DFT results

According to DFT (r2SCAN), the (211) surface of cubic Cu2Se (Fm-3m) (remark: perhaps lowered by a distortion) has an E_surf of 0.14 J m-2. According to HSE06, of the electrons alone, at long wavelengths, M'-TaYO4 (P2/c, monoclinic) has a birefringence of 0.083 and a n of 2.017. At the DFT (r2SCAN) level, the strontium zirconium antimonide SrZr3Sb4 (Fmmm, orthorhombic) shows a volumetric mass density of 6.52 g/cm³, an E_hull (compound itself excluded from the hull) of 75 meV/atom, an atomization energy per atom of 4.47 eV/atom and a D(E_F) of 0.33 per eV per atom. According to DFT (r2SCAN), the Ta-Ni-Pd compound TaNiPd (P4/nmm, tetragonal) has an average volume per atom of 14.4 Å3/atom. According to DFT (r2SCAN), the Pt-Ni-Ga compound Pt2NiGa (Fmmm, orthorhombic) has a compression modulus of 211 GPa. According to hybrid DFT (HSE06), LaBi7Fe6(BO3)14 (R-3) has a formation energy per atom of -2.06 eV/atom. According to DFT (r2SCAN), the yttrium rhodium tungsten oxide YRhWO6 (Pna21, orthorhombic) has a formation energy per atom of -2.43 eV/atom. According to hybrid DFT (HSE06), anti-Ruddlesden–Popper Ca4As2O (I4/mmm, tetragonal) has a calculated E_gap of 1.94 eV. At the DFT (r2SCAN) level, Cu_{i} in ZrInSc7Mg2Te14Se2 (R3m, rhombohedral) (remark: in a cell of 27 atoms) shows a relaxation volume of one Cu interstitial of -2.3 Å³. At the DFT (r2SCAN) level, the strontium lanthanum platinum phosphide SrLaPt6P2 (P4mm, tetragonal) shows a formation energy per atom of -1.00 eV/atom. At the the study of adsorption in BEEF-vdW (on RPBE's structures) level, the (230) surface of Ti3Ge2Si (Pnma) (slab: large) shows a σ_BEEF-vdW(ΔE_ads(H)) of 0.07 eV, a σ_BEEF-vdW(ΔE_ads(N)) of 0.24 eV and a BEEF-vdW ensemble uncertainty in the adsorption energy difference between H and N of 0.22 eV. According to r2SCAN+rVV10, the (11-1) face of mercury indium telluride HgIn6Te4 (P-1, triclinic) has an E_surf of 0.38 J m-2. According to hybrid DFT (HSE06), Re4Te3S5 (R3m, rhombohedral) has a calculated E_gap of 0.56 eV. At the DFT (r2SCAN) level, the strontium tantalum fluoride SrTaF7 (P21/m, monoclinic) shows an average volume per atom of 13.1 Å3/atom. At the hybrid DFT (HSE06) level, the zinc molybdenum oxide ZnMo2O7 (P21, monoclinic) shows a calculated E_gap of 4.86 eV. According to DFT (r2SCAN), a baddeleyite TiO2(11-1) slab has an ionisation energy of 7.37 eV. When TiO2 (phase not stated) is measured, the ionisation energy is 7.3 eV.